With PBE, we obtain for a neutral niobium-on-silicon antisite in NbSiC2 [R3m] (28-atom cell) a density of states within about 0.4 eV of the Fermi level of 0.401 states/eV per atom.